## In-Ga-Zn oxide (amorphous, 10:1:1 metal atomic ratio), In atom (with a share of the trapped electrons; neighbours O at 2.25, 2.26, 2.26 and 2.36 Å; nearest metal Zn at 3.04 Å; 1.9 Å from the defect) at an O vacancy with one H 2.6 Å away (charge -1; as H on metal; the missing O was bonded to 3 In; the metals nearest to the vacant site are In at 1.9 Å, In at 2.2 Å, In at 2.3 Å, In at 2.9 Å and Zn at 3.2 Å)
DFT (r2SCAN) results
remark: a learned potential made the glass; it may ionize in a larger cell; metals trap two of the electrons, and in HSE06 such forms are almost never as stable as charge +1
defect-induced increase in the s-electron population of the atom's sphere: 0.15

## non-crystalline In-Ga oxide of metal composition In:Ga = 2:1, In atom (with a share of the trapped electrons; neighbours O at 2.07, 2.17, 2.21 and 2.59 Å; nearest metal In at 2.76 Å; 4.67 Å from the defect) at interstitial H (charge -1; as a hydroxyl; nearest metals Ga at 2.5 Å, In at 2.5 Å, In at 2.9 Å, In at 2.9 Å and Ga at 2.9 Å)
DFT (r2SCAN) results
remark: a learned potential made the glass; metals trap two of the electrons, and in HSE06 such forms are almost never as stable as charge +1; includes a lasting rearrangement of the glass
defect-induced increase in the s-electron population of the atom's sphere: 0.15

## amorphous In-Zn oxide (In:Zn = 1:5), Zn atom (with a share of the trapped electrons; neighbours O at 2.00, 2.03 and 2.06 Å; nearest metal Zn at 2.53 Å; 1.88 Å from the defect) at an O vacancy holding one H (charge -1; as H on metal; the missing O was bonded to 4 Zn; nearest metals Zn at 1.7 Å, Zn at 1.8 Å, Zn at 1.9 Å, Zn at 2.1 Å and Zn at 3.2 Å)
DFT (r2SCAN) results
remark: a learned potential made the glass; it may ionize in a larger cell; metals trap two of the electrons, and in HSE06 such forms are almost never as stable as charge +1
defect-induced increase in the s-electron population of the atom's sphere: 0.08

## amorphous Ga-Zn oxide (Ga:Zn = 5:1), Ga atom (with a share of the trapped electrons; neighbours O at 1.84, 1.91 and 1.94 Å; nearest metal Ga at 2.40 Å; 3.2 Å from the defect) at interstitial H (charge -1; as a hydroxyl; nearest metals Ga at 2.5 Å, Ga at 2.8 Å, Ga at 2.8 Å, Ga at 2.8 Å and Zn at 3.2 Å)
DFT (r2SCAN) results
remark: a learned potential made the glass; metals trap two of the electrons
defect-induced increase in the s-electron population of the atom's sphere: 0.10

## amorphous In-Ga-Zn oxide (In:Ga:Zn = 3:1:2), In atom (with a share of the trapped electrons; neighbours O at 2.12, 2.14, 2.30 and 2.37 Å; nearest metal In at 2.87 Å; 1.69 Å from the defect) at an O vacancy with one H 4.0 Å away (charge -1; as H on metal; the missing O was bonded to 2 In and 2 Zn; the metals nearest to the vacant site are In at 1.3 Å, In at 1.7 Å, In at 2.8 Å, Zn at 3.8 Å and Ga at 3.8 Å)
DFT (r2SCAN) results
remark: a learned potential made the glass; metals trap two of the electrons, and in HSE06 such forms are almost never as stable as charge +1
defect-induced increase in the s-electron population of the atom's sphere: 0.07

## non-crystalline In-Zn oxide of metal composition In:Zn = 1:3, In atom (with a share of the trapped electrons; neighbours O at 2.21, 2.23, 2.27 and 2.42 Å; nearest metal Zn at 2.75 Å; 1.99 Å from the defect) at an O vacancy holding one H (charge -1; as H on metal; the missing O was bonded to 1 In and 3 Zn; nearest metals Zn at 1.3 Å, In at 2.0 Å, Zn at 2.1 Å, Zn at 2.3 Å and Zn at 3.1 Å)
DFT (r2SCAN) results
remark: a learned potential made the glass; it may ionize in a larger cell; metals trap two of the electrons, and in HSE06 such forms are almost never as stable as charge +1
defect-induced increase in the s-electron population of the atom's sphere: 0.18

## In-Ga-Zn oxide (amorphous, 4:1:1 metal atomic ratio), In atom (with a share of the trapped electrons; neighbours O at 2.13, 2.17, 2.22, 2.32 and 2.41 Å; nearest metal In at 2.89 Å; 2.69 Å from the defect) at interstitial H (charge -1; as a hydroxyl; nearest metals In at 2.6 Å, In at 2.7 Å, In at 2.7 Å, In at 2.7 Å and In at 2.7 Å)
DFT (r2SCAN) results
remark: a learned potential made the glass; the structure isn't a minimum in HSE06; it may ionize in a larger cell; metals trap two of the electrons, and in HSE06 such forms are almost never as stable as charge +1
defect-induced increase in the s-electron population of the atom's sphere: 0.05

## non-crystalline In-Ga oxide of metal composition In:Ga = 1:2, In atom (with a share of the trapped electrons; neighbours O at 2.08, 2.12 and 2.17 Å; nearest metal Ga at 2.51 Å; 5.37 Å from the defect) at an O vacancy holding one H (charge -1; as H on metal; the missing O was bonded to 3 Ga; nearest metals Ga at 1.6 Å, Ga at 2.1 Å, Ga at 2.9 Å, In at 3.1 Å and In at 3.4 Å)
DFT (r2SCAN) results
remark: a learned potential made the glass; metals trap two of the electrons, and in HSE06 such forms are almost never as stable as charge +1; includes a lasting rearrangement of the glass
defect-induced increase in the s-electron population of the atom's sphere: 0.20

## In-Ga-Zn oxide (amorphous, 2:1:3 metal atomic ratio), In atom (with a share of the trapped electrons; neighbours O at 2.10, 2.16, 2.18 and 2.20 Å; nearest metal Zn at 3.10 Å; 1.94 Å from the defect) at an O vacancy (charge 0; the missing O was bonded to 3 In and 1 Zn; nearest metals Zn at 1.9 Å, In at 1.9 Å, In at 2.1 Å, In at 2.3 Å and Ga at 3.3 Å)
DFT (r2SCAN) results
remark: a learned potential made the glass
defect-induced increase in the s-electron population of the atom's sphere: 0.06

## amorphous InGaZnO$_4$ cooled from the melt at 270 K/ps, In atom (with a share of the trapped electrons; neighbours O at 2.10, 2.14, 2.26, 2.29 and 2.61 Å; nearest metal Zn at 2.87 Å; 1.84 Å from the defect) at an O vacancy with one H 2.3 Å away (charge -1; as H on metal; the missing O was bonded to 2 In and 2 Zn; the metals nearest to the vacant site are Zn at 1.6 Å, In at 1.8 Å, Zn at 1.9 Å, In at 2.3 Å and Ga at 3.4 Å)
DFT (r2SCAN) results
remark: a learned potential made the glass; it may ionize in a larger cell; metals trap two of the electrons, and in HSE06 such forms are almost never as stable as charge +1
defect-induced increase in the s-electron population of the atom's sphere: 0.09

## In-Ga-Zn oxide (amorphous, 2:1:2 metal atomic ratio), In atom (with a share of the trapped electrons; neighbours O at 2.03, 2.16 and 2.19 Å; nearest metal Zn at 2.69 Å; 1.64 Å from the defect) at an O vacancy with one H 3.5 Å away (charge -1; as H on metal; the missing O was bonded to 2 In and 1 Zn; the metals nearest to the vacant site are In at 1.6 Å, Zn at 1.7 Å, Zn at 1.8 Å, In at 3.6 Å and Zn at 4.0 Å)
DFT (r2SCAN) results
remark: a learned potential made the glass; metals trap two of the electrons, and in HSE06 such forms are almost never as stable as charge +1
defect-induced increase in the s-electron population of the atom's sphere: 0.10

## In-Ga-Zn oxide (amorphous, 1:2:1 metal atomic ratio), In atom (with a share of the trapped electrons; neighbours O at 2.13, 2.19, 2.23, 2.30 and 2.47 Å; nearest metal Zn at 2.66 Å; 2.08 Å from the defect) at an O vacancy (charge 0; the missing O was bonded to 2 In, 1 Ga and 1 Zn; nearest metals Zn at 1.7 Å, In at 2.1 Å, In at 2.1 Å, Ga at 2.5 Å and In at 3.3 Å)
DFT (r2SCAN) results
remark: a learned potential made the glass
defect-induced increase in the s-electron population of the atom's sphere: 0.11

## non-crystalline Ga-Zn oxide of metal composition Ga:Zn = 1:2, Ga atom (with a share of the trapped electrons; neighbours O at 1.87, 1.91 and 1.98 Å; nearest metal Zn at 2.37 Å; 2.91 Å from the defect) at interstitial H (charge -1; as a hydroxyl; nearest metals Zn at 2.3 Å, Zn at 2.4 Å, Zn at 2.4 Å, Zn at 2.7 Å and Ga at 2.9 Å)
DFT (r2SCAN) results
remark: a learned potential made the glass; it may ionize in a larger cell; metals trap two of the electrons, and in HSE06 such forms are almost never as stable as charge +1; includes a lasting rearrangement of the glass
defect-induced increase in the s-electron population of the atom's sphere: 0.12

## amorphous In-Ga-Zn oxide (In:Ga:Zn = 2:3:1), In atom (with a share of the trapped electrons; neighbours O at 2.16, 2.21 and 2.33 Å; H at 1.91 Å; nearest metal Ga at 2.55 Å; 1.74 Å from the defect) at an O vacancy holding one H (charge -1; as H on metal; the missing O was bonded to 2 In, 1 Ga and 1 Zn; nearest metals In at 1.7 Å, Zn at 2.2 Å, Ga at 2.3 Å, In at 3.1 Å and Ga at 3.4 Å)
DFT (r2SCAN) results
remark: a learned potential made the glass; it may ionize in a larger cell; metals trap two of the electrons, and in HSE06 such forms are almost never as stable as charge +1
defect-induced increase in the s-electron population of the atom's sphere: 0.14

## non-crystalline Ga-Zn oxide of metal composition Ga:Zn = 1:1, Zn atom (with a share of the trapped electrons; neighbours O at 1.96, 2.08 and 2.09 Å; nearest metal Zn at 2.39 Å; 1.78 Å from the defect) at an O vacancy holding one H (charge -1; as H on metal; the missing O was bonded to 1 Ga and 3 Zn; nearest metals Zn at 1.7 Å, Ga at 1.7 Å, Zn at 1.8 Å, Zn at 2.1 Å and Zn at 3.7 Å)
DFT (r2SCAN) results
remark: a learned potential made the glass; it may ionize in a larger cell; metals trap two of the electrons
defect-induced increase in the s-electron population of the atom's sphere: 0.09

## amorphous Ga$_2$O$_3$, Ga atom (with a share of the trapped electrons; neighbours O at 1.91, 1.95 and 1.97 Å; nearest metal Ga at 2.50 Å; 1.67 Å from the defect) at an O vacancy holding one H (charge -1; as H on metal; the missing O was bonded to 3 Ga; nearest metals Ga at 1.7 Å, Ga at 1.9 Å, Ga at 2.1 Å, Ga at 3.1 Å and Ga at 3.3 Å)
DFT (r2SCAN) results
remark: a learned potential made the glass; metals trap two of the electrons; includes a lasting rearrangement of the glass
defect-induced increase in the s-electron population of the atom's sphere: 0.14